First-principles data

With r2SCAN, we obtain for hexagonal In4LaSc (space group P6/mmm) an energy of formation of -0.53 eV/atom.